surface site with coordination number 5 on α-AlF$_3$(01$\bar{1}$2), ligand transfer F* + GeCl4 → Cl* + GeFCl3, which hands Cl to a top Al atom (originally bonded to 5 F), surface unit cell of 1.92 nm² / transition-state theory on RPBE//r2SCAN+rVV10 (remark: r2SCAN+rVV10 missed its lab check on barriers; a lower path may exist; the products lie above the transition state) / base-10 logarithm of the forward rate per unoccupied site in s⁻¹, from the gas at 1 Torr, 150 °C -11.6 / base-10 logarithm of the forward rate per unoccupied site in s⁻¹, from the gas at 1 Torr, 250 °C -9.3 / base-10 logarithm of the forward rate per unoccupied site in s⁻¹, from the gas at 1 Torr, 350 °C -7.8
a-SiO$_2$ with 4.1 Si-CH$_3$ groups/nm², etch step (*O)2Si(CH3)2 + HF(g) → (*O)SiF(CH3)2 + *OH (HF breaking the Si-O back bond), Si center, neighbors before reaction O (1.64 Å), O (1.65 Å), C (1.84 Å) and C (1.85 Å), scission of the 1.65 Å bond, 1.45 nm² cell / transition-state theory on RPBE//r2SCAN+rVV10 (remark: r2SCAN+rVV10 missed its lab check on barriers; may include the release of crowding strain; one patch of a glass that a learned potential made; one site of one small amorphous model) / log10 of the forward rate per vacant site (s⁻¹) from the gas at a reactant partial pressure of 1 Torr and 25 °C -19.5 / log10 of the forward rate per vacant site (s⁻¹) from the gas at a reactant partial pressure of 1 Torr and 250 °C -10.1 / log10 of the forward rate per vacant site (s⁻¹) from the gas at a reactant partial pressure of 1 Torr and 600 °C -5.0 / log10 k (k in s⁻¹, reaction from the adsorbed state, 25 °C) -12.6
unmodified (001) face of monoclinic-phase HfO$_2$, etch step CH2F2(g) → CH2F (on 1 Hf and 1 O) + F (on 2 Hf) (CH2F2 breaking its C-F bond), surface unit cell of 1.06 nm² / transition-state theory on HSE06-D3(BJ)//r2SCAN+rVV10 (remark: not checked against measurements; the surface is metastable, as it has a lower form) / base-10 logarithm of the forward rate per unoccupied site in s⁻¹, from the gas at 1 Torr, 25 °C -8.3 / base-10 logarithm of the forward rate per unoccupied site in s⁻¹, from the gas at 1 Torr, 250 °C -4.2 / base-10 logarithm of the forward rate per unoccupied site in s⁻¹, from the gas at 1 Torr, 600 °C -1.7 / log10 of the surface reaction rate constant in s⁻¹ at 25 °C, from the adsorbed state -7.3 / log10 of the surface reaction rate constant in s⁻¹ at 250 °C, from the adsorbed state 1.1 / log10 of the surface reaction rate constant in s⁻¹ at 600 °C, from the adsorbed state 5.6
2×1-reconstructed clean Si(001), reaction H2O(g) → OH* + H* (dissociative adsorption) at the two atoms of one dimer (bare Si and bare Si), surface cell area 2.36 nm² / transition-state theory on r2SCAN+rVV10 (remark: this method missed its lab check on barriers) / log10 of the rate in s⁻¹ per unoccupied site for gas-phase reactant at 1 Torr crossing the barrier at 1000 °C 4.8 / log10 of the surface reaction rate constant in s⁻¹, starting from the adsorbed state, at 400 °C 10.9 / log10 of the surface reaction rate constant in s⁻¹, starting from the adsorbed state, at 600 °C 11.3 / log10 of the surface reaction rate constant in s⁻¹, starting from the adsorbed state, at 800 °C 11.6 / log10 of the surface reaction rate constant in s⁻¹, starting from the adsorbed state, at 1000 °C 11.7
a-Al$_2$O$_3$ with an areal fluorine density of 7.2×10¹⁴ cm⁻², ligand transfer F* + Hacac → acac* + HF, which hands acac to a top Al atom (originally bonded to 2 O and 2 F), surface unit cell of 1.11 nm² / transition-state theory on RPBE//r2SCAN+rVV10 (remark: r2SCAN+rVV10 missed its lab check on barriers; a higher saddle may lie on the way; one patch of a glass that a learned potential made; the barrier may be largely the molecule's release from another site; the surface is metastable, as it has a lower form) / base-10 logarithm of the forward rate per unoccupied site in s⁻¹, from the gas at 1 Torr, 350 °C -4.7 / log10 of the surface reaction rate constant in s⁻¹ at 150 °C, from the adsorbed state -2.7 / log10 of the surface reaction rate constant in s⁻¹ at 250 °C, from the adsorbed state 0.2 / log10 of the surface reaction rate constant in s⁻¹ at 350 °C, from the adsorbed state 2.2
Ge(110) surface covered with adsorbed chlorine, reaction P(SiH3)3(g) + Cl* → P(SiH3)2* + SiH3Cl(g) (exchange with a surface group; the two bonds swap partners) at a surface Ge atom, surface cell area 1.36 nm² / transition-state theory on HSE06-D3(BJ)//r2SCAN+rVV10 (remark: not checked against measurements; includes the strain of a crowded layer) / log10 of the rate in s⁻¹ per unoccupied site for gas-phase reactant at 1 Torr crossing the barrier at 300 °C -17.8 / log10 of the rate in s⁻¹ per unoccupied site for gas-phase reactant at 1 Torr crossing the barrier at 400 °C -15.3 / log10 of the rate in s⁻¹ per unoccupied site for gas-phase reactant at 1 Torr crossing the barrier at 500 °C -13.4 / log10 of the surface reaction rate constant in s⁻¹, starting from the adsorbed state, at 300 °C -10.5 / log10 of the surface reaction rate constant in s⁻¹, starting from the adsorbed state, at 400 °C -7.5 / log10 of the surface reaction rate constant in s⁻¹, starting from the adsorbed state, at 500 °C -5.3
Cl-terminated Si(001)-(2×1), reaction SiH4(g) + Cl* → H* + SiH3Cl(g) (exchange with a surface group; the two bonds swap partners) at a surface Ge atom next to Si, surface cell area 2.36 nm² / transition-state theory on HSE06-D3(BJ)//r2SCAN+rVV10 (remark: not checked against measurements; other bonds change too) / log10 of the rate in s⁻¹ per unoccupied site for gas-phase reactant at 1 Torr crossing the barrier at 400 °C -6.3 / log10 of the rate in s⁻¹ per unoccupied site for gas-phase reactant at 1 Torr crossing the barrier at 600 °C -4.2 / log10 of the rate in s⁻¹ per unoccupied site for gas-phase reactant at 1 Torr crossing the barrier at 800 °C -2.8 / log10 of the rate in s⁻¹ per unoccupied site for gas-phase reactant at 1 Torr crossing the barrier at 1000 °C -1.8
β-Si3N4(0001) with 6.0 NH2 and 6.0 NH per nm², etch step (*N)2(*NH)Si(OH) + HF(g) → (*N)(*NH)SiF(OH) + *NH (HF breaking the Si-N back bond (to *N)), 1.50 nm² cell / transition-state theory on rev-vdW-DF2//r2SCAN+rVV10 (remark: r2SCAN+rVV10 missed its lab check on barriers; a higher saddle may lie on the way) / log10 of the forward rate per vacant site (s⁻¹) from the gas at a reactant partial pressure of 1 Torr and 250 °C -9.6 / log10 of the forward rate per vacant site (s⁻¹) from the gas at a reactant partial pressure of 1 Torr and 600 °C -4.7 / log10 k (k in s⁻¹, reaction from the adsorbed state, 25 °C) -19.6 / log10 k (k in s⁻¹, reaction from the adsorbed state, 250 °C) -5.8 / log10 k (k in s⁻¹, reaction from the adsorbed state, 600 °C) 1.5
strained Si$_{0.75}$Ge$_{0.25}$(001)-(2×1):Cl, lattice-matched in plane to Si (strain −1.0%), reaction SiH4(g) + Cl* → H* + SiH3Cl(g) (exchange with a surface group; the two bonds swap partners) at a surface Si atom, surface cell area 2.36 nm² / transition-state theory on HSE06-D3(BJ)//r2SCAN+rVV10 (remark: not checked against measurements; one random arrangement of the alloy) / log10 of the rate in s⁻¹ per unoccupied site for gas-phase reactant at 1 Torr crossing the barrier at 400 °C -7.6 / log10 of the rate in s⁻¹ per unoccupied site for gas-phase reactant at 1 Torr crossing the barrier at 600 °C -5.1 / log10 of the rate in s⁻¹ per unoccupied site for gas-phase reactant at 1 Torr crossing the barrier at 800 °C -3.5 / log10 of the rate in s⁻¹ per unoccupied site for gas-phase reactant at 1 Torr crossing the barrier at 1000 °C -2.4
non-crystalline InGaZnO$_4$ with 6.9 surface OH per nm², reaction O-Ta(NtBu)(NEt2)2* + H2O → O-Ta(NtBu)(NEt2)(OH)* + HNEt2 (co-reactant's ligand exchange; following O-H* + Ta(NtBu)(NEt2)3 → O-Ta(NtBu)(NEt2)2* + HNEt2; the grafted Ta is bonded to two O of the surface), surface cell area 1.16 nm² / transition-state theory on ωB97M-V//r2SCAN+rVV10 (remark: r2SCAN+rVV10 missed its lab check on barriers; a higher saddle may lie on the way; one patch of a glass that a learned potential made; the reference surface relaxed to a lower form) / log10 of the rate in s⁻¹ per unoccupied site for gas-phase reactant at 1 Torr crossing the barrier at 200 °C 2.6 / log10 of the rate in s⁻¹ per unoccupied site for gas-phase reactant at 1 Torr crossing the barrier at 300 °C 2.5 / log10 of the rate in s⁻¹ per unoccupied site for gas-phase reactant at 1 Torr crossing the barrier at 400 °C 2.4 / log10 of the surface reaction rate constant in s⁻¹, starting from the adsorbed state, at 100 °C 2.0 / log10 of the surface reaction rate constant in s⁻¹, starting from the adsorbed state, at 200 °C 4.3 / log10 of the surface reaction rate constant in s⁻¹, starting from the adsorbed state, at 300 °C 5.7
HfF4(100) with one added HfF4 unit, ligand transfer F* + HCl → Cl* + HF, which hands Cl to the added Hf atom (originally bonded to 6 F), 1.52 nm² cell / transition-state theory on r2SCAN+rVV10 (remark: this method missed its lab check on barriers; the products lie above the transition state) / base-10 logarithm of the forward rate per unoccupied site in s⁻¹, from the gas at 1 Torr, 150 °C 4.5 / base-10 logarithm of the forward rate per unoccupied site in s⁻¹, from the gas at 1 Torr, 250 °C 4.1 / base-10 logarithm of the forward rate per unoccupied site in s⁻¹, from the gas at 1 Torr, 350 °C 3.8 / log10 of the surface reaction rate constant in s⁻¹ at 150 °C, from the adsorbed state 8.5 / log10 of the surface reaction rate constant in s⁻¹ at 250 °C, from the adsorbed state 9.4 / log10 of the surface reaction rate constant in s⁻¹ at 350 °C, from the adsorbed state 10.0
fluorinated monoclinic ZrO2(-111), with 18.0 F per nm², ligand transfer F* + Hhfac → hfac* + HF, which hands hfac to a top Zr atom (originally bonded to 5 F and 3 O), 1.33 nm² cell / transition-state theory on r2SCAN+rVV10 (remark: this method missed its lab check on barriers; a lower path may exist; the starting site has a lower form; the surface is metastable, as it has a lower form) / base-10 logarithm of the forward rate per unoccupied site in s⁻¹, from the gas at 1 Torr, 150 °C -6.3 / base-10 logarithm of the forward rate per unoccupied site in s⁻¹, from the gas at 1 Torr, 250 °C -5.1 / base-10 logarithm of the forward rate per unoccupied site in s⁻¹, from the gas at 1 Torr, 350 °C -4.3 / log10 of the surface reaction rate constant in s⁻¹ at 150 °C, from the adsorbed state -1.3 / log10 of the surface reaction rate constant in s⁻¹ at 250 °C, from the adsorbed state 1.4 / log10 of the surface reaction rate constant in s⁻¹ at 350 °C, from the adsorbed state 3.2
4H-polytype SiC, (0001) surface with bilayer steps, remaining dangling bonds terminated by H, reaction H(g) + Cl* → HCl(g) (abstraction by a radical) at a surface C atom at a step's edge, H* on an C next to the site, 2.62 nm² cell / transition-state theory on ωB97M-V//r2SCAN+rVV10 (remark: r2SCAN+rVV10 missed its lab check on barriers) / log10 of the rate in s⁻¹ per unoccupied site for gas-phase reactant at 1 Torr crossing the barrier at 1100 °C 5.1 / log10 of the rate in s⁻¹ per unoccupied site for gas-phase reactant at 1 Torr crossing the barrier at 1350 °C 5.3 / log10 of the rate in s⁻¹ per unoccupied site for gas-phase reactant at 1 Torr crossing the barrier at 1600 °C 5.4
H-covered diamond(111), reaction H(g) + H* → H2(g) (abstraction by a radical) at a surface C atom, surface cell area 0.88 nm² / transition-state theory on RPBE//r2SCAN+rVV10 (remark: r2SCAN+rVV10 missed its lab check on barriers) / log10 of the rate in s⁻¹ per unoccupied site for gas-phase reactant at 1 Torr crossing the barrier at 700 °C 5.3 / log10 of the rate in s⁻¹ per unoccupied site for gas-phase reactant at 1 Torr crossing the barrier at 900 °C 5.4 / log10 of the rate in s⁻¹ per unoccupied site for gas-phase reactant at 1 Torr crossing the barrier at 1100 °C 5.4
fluorinated (10$\bar{1}$0) facet of wurtzite-phase ZnO carrying 11.9 F per square nanometre, ligand transfer F* + SiHCl(CH3)2 → Cl* + SiHF(CH3)2, which hands Cl to a top Zn atom (originally bonded to 4 F and 1 O), surface unit cell of 1.34 nm² / transition-state theory on HSE06-D3(BJ)//r2SCAN+rVV10 (remark: r2SCAN+rVV10 missed its lab check on barriers; a lower path may exist; the surface is metastable, as it has a lower form) / base-10 logarithm of the forward rate per unoccupied site in s⁻¹, from the gas at 1 Torr, 150 °C 0.2 / base-10 logarithm of the forward rate per unoccupied site in s⁻¹, from the gas at 1 Torr, 250 °C 0.3 / base-10 logarithm of the forward rate per unoccupied site in s⁻¹, from the gas at 1 Torr, 350 °C 0.4 / log10 of the surface reaction rate constant in s⁻¹ at 150 °C, from the adsorbed state 5.7 / log10 of the surface reaction rate constant in s⁻¹ at 250 °C, from the adsorbed state 6.9 / log10 of the surface reaction rate constant in s⁻¹ at 350 °C, from the adsorbed state 7.8